{"formula": "HgZnSeTe", "sg": "R3m", "case": "Cu substituting for Hg, 1 in 7", "xc": "GGA-PBEsol", "theoretical gap between filled and empty levels [eV]": 0.000}
{"formula": "triclinic ordered Si₀.₅Ge₁.₅N₂O", "sg": "P1, No. 1", "case": "C incorporated on the N sublattice (site 2 of 4), 1 in 12", "xc": "HSE06@PBE", "theoretical gap between filled and empty levels [eV]": 2.708, "net spin moment of the cell [μB]": 1, "largest spin moment on one atom [μB]": 0.256}
{"formula": "BiSbTe₃", "case": "neutral Te-on-Sb antisite in a sheet, 20-atom cell", "xc": "GGA-PBE", "theoretical gap between filled and empty levels [eV]": 0.000}
{"formula": "triclinic ordered In₀.₅Al₀.₅P₀.₇₅As₀.₂₅", "sg": "P1, No. 1", "case": "neutral missing Al atom (next to 4 P), under +0.5% of biaxial strain in the (001) plane (on the ordered crystal's own axes), 32-atom cell", "xc": "PBEsol+D3(BJ)", "remark": "doubtful", "theoretical gap between filled and empty levels [eV]": 0.000}
{"formula": "trigonal In₂GaAs₃", "sg": "P3m1, No. 156", "case": "neutral As-on-Ga antisite, 24-atom cell", "xc": "DFT-LDA", "theoretical gap between filled and empty levels [eV]": 0.000}
{"formula": "Hg9Zn9P2S16", "sg": "Cm", "case": "close pair", "xc": "DFT-LDA", "theoretical gap between filled and empty levels [eV]": 0.000}
{"formula": "PbSi2C3", "sg": "P63mc", "case": "neutral C vacancy (next to 4 Si), 36-atom cell", "xc": "AM05", "theoretical gap between filled and empty levels [eV]": 0.000}
{"formula": "monoclinic ordered AlAs₀.₇₅Sb₀.₂₅", "sg": "Cm, No. 8", "case": "neutral H interstitial defect, under +1.2% of biaxial strain in the (10-10) plane (on the ordered crystal's own axes), 32-atom cell", "xc": "GGA-PBE", "theoretical gap between filled and empty levels [eV]": 0.000}